DFT (r2SCAN) predicts that Zr3SiSe (Cmcm) (+0.8% equibiaxial strain in (001)) has a largest Zr–ligand distance in the first coordination shell of 2.813 Å and a strain along the (001) plane normal of -0.688 %.